Simulation summary

* Ag1 Mg1 Si2 Sr1 Zn1 in Cm, monoclinic: rev-vdW-DF2 electronic DOS in a window of about ±0.4 eV centered on the Fermi energy 0.339 states/eV per atom
* rhenium carbide Re3C in P-6m2, hexagonal: PBEsol electronic DOS in a window of about ±0.4 eV centered on the Fermi energy 0.425 states/eV per atom, max. Γ phonon freq. (computed cell) 678.2 cm^-1
* hafnium zirconium gallium antimonide HfZr3Ga4Sb4 in I4mm, tetragonal: rSCAN electronic DOS in a window of about ±0.4 eV centered on the Fermi energy 0.606 states/eV per atom
* FeIr3 in P4/mmm, +1.5% biaxial strain in the (001) plane: BEEF-vdW electronic DOS in a window of about ±0.4 eV centered on the Fermi energy 1.126 states/eV per atom, maximum site-projected spin moment 2.777 μ_B, ΔE vs. the undeformed cell 8.193 meV atom⁻¹, half-trace of the in-plane stress tensor (compression negative) 6.018 GPa
* Ca-Mg-Sc-Ag compound Ca3MgSc2Ag6 in I4mm, tetragonal: PBEsol electronic DOS in a window of about ±0.4 eV centered on the Fermi energy 0.661 states/eV per atom, max. Γ phonon freq. (computed cell) 216.0 cm^-1, mixing energy relative to Ca2ScAg3 and Mg2ScAg3 in the P4/mmm structure 10.68 meV atom⁻¹
* W-Ni compound W2Ni in I4/mcm, tetragonal: HISS electronic DOS in a window of about ±0.4 eV centered on the Fermi energy 0.612 states/eV per atom
* ordered Ta0.5Nb0.5B2 in Pmmm, orthorhombic, superlattice with 1/1 periodicity: optB88-vdW electronic DOS in a window of about ±0.4 eV centered on the Fermi energy 0.335 states/eV per atom
* copper germanide Cu8Ge in I4/mmm, tetragonal: r2SCAN-L electronic DOS in a window of about ±0.4 eV centered on the Fermi energy 0.295 states/eV per atom
* Sc4TiVNi6 in C2/m, at 5 GPa: r2SCAN+rVV10 electronic DOS in a window of about ±0.4 eV centered on the Fermi energy 0.732 states/eV per atom
* B3 C1 Mn8 in P422, tetragonal: SCAN electronic DOS in a window of about ±0.4 eV centered on the Fermi energy 1.017 states/eV per atom
* Ta2TiN3 in P-62c: LDA electronic DOS in a window of about ±0.4 eV centered on the Fermi energy 0.268 states/eV per atom
* vanadium molybdenum telluride V2MoTe6 in C2/m, monoclinic: r2SCAN+rVV10 electronic DOS in a window of about ±0.4 eV centered on the Fermi energy 0.459 states/eV per atom